DFT results

ZnPtMg (space group Cmcm) by DFT (r2SCAN) → spectral extent of optical hyperbolicity 0.00 eV, mean interband ε″ (800–2500 nm) 23
IrZr3S (space group Cmcm) by DFT (r2SCAN) → spectral extent of optical hyperbolicity 0.00 eV, mean interband ε″ (800–2500 nm) 38
CuPt3Si5 (space group C2/c) by DFT (r2SCAN) → spectral extent of optical hyperbolicity 0.00 eV, mean interband ε″ (800–2500 nm) 36
CuNi4Y (space group P-6m2) by DFT (r2SCAN) → spectral extent of optical hyperbolicity 0.00 eV, mean interband ε″ (800–2500 nm) 49
Ti4MgS8 (space group C2/m) by DFT (r2SCAN) → spectral extent of optical hyperbolicity 0.50 eV, mean interband ε″ (800–2500 nm) 3.5
Zn2AgSr (space group Pmn21) by DFT (r2SCAN) → spectral extent of optical hyperbolicity 0.00 eV, mean interband ε″ (800–2500 nm) 36
Pb3Cd3Th2 (space group Pmmm) by DFT (r2SCAN) → spectral extent of optical hyperbolicity 0.00 eV, mean interband ε″ (800–2500 nm) 43
AlZn4Ag3Ca2 (space group P-4m2) by DFT (r2SCAN) → spectral extent of optical hyperbolicity 0.00 eV, mean interband ε″ (800–2500 nm) 43
Pt7Mg3 (space group C2/m) by DFT (r2SCAN) → spectral extent of optical hyperbolicity 0.00 eV, mean interband ε″ (800–2500 nm) 58
Pd2Co (space group I4/mmm) by DFT (r2SCAN) → spectral extent of optical hyperbolicity 0.00 eV, mean interband ε″ (800–2500 nm) 39
ZnTiZr4 (space group Cmmm) by DFT (r2SCAN) → spectral extent of optical hyperbolicity 0.00 eV, mean interband ε″ (800–2500 nm) 43
Hg4SrBa (space group P6/mmm) by DFT (r2SCAN) → spectral extent of optical hyperbolicity 0.00 eV, mean interband ε″ (800–2500 nm) 29
AlSc2CaO (space group P4/mmm) by DFT (r2SCAN) → spectral extent of optical hyperbolicity 0.00 eV, mean interband ε″ (800–2500 nm) 12
SnAlCa (space group Pnma) by DFT (r2SCAN) → spectral extent of optical hyperbolicity 0.00 eV, mean interband ε″ (800–2500 nm) 29
YLaCa2Se4 (space group P2/m) by r2SCAN+rVV10 → spectral extent of optical hyperbolicity 0.00 eV, mean interband ε″ (800–2500 nm) 3.1
Hf3RhCu2 (space group Cmmm) by DFT (r2SCAN) → spectral extent of optical hyperbolicity 0.00 eV, mean interband ε″ (800–2500 nm) 45
Pt4Sr3Si2 (space group C2/m) by DFT (r2SCAN) → spectral extent of optical hyperbolicity 0.34 eV, mean interband ε″ (800–2500 nm) 31
Al3IrZr2 (space group R-3m) by DFT (r2SCAN) → spectral extent of optical hyperbolicity 0.00 eV, mean interband ε″ (800–2500 nm) 40
In9Mg2Ca (space group P4/mmm) by DFT (r2SCAN) → spectral extent of optical hyperbolicity 0.00 eV, mean interband ε″ (800–2500 nm) 81
AlAuLa4 (space group P21/m) by DFT (r2SCAN) → spectral extent of optical hyperbolicity 0.00 eV, mean interband ε″ (800–2500 nm) 46
LaMg2PtSi (space group I4mm) by DFT (r2SCAN) → spectral extent of optical hyperbolicity 0.00 eV, mean interband ε″ (800–2500 nm) 19
AuTl2 (space group I4/mcm) by DFT (r2SCAN) → spectral extent of optical hyperbolicity 0.00 eV, mean interband ε″ (800–2500 nm) 54
Ir2CoLa8 (space group C2/m) by DFT (r2SCAN) → spectral extent of optical hyperbolicity 0.00 eV, mean interband ε″ (800–2500 nm) 43
Ca2Rh3ZnAs4 (space group P-4m2) by DFT (r2SCAN) → spectral extent of optical hyperbolicity 0.00 eV, mean interband ε″ (800–2500 nm) 30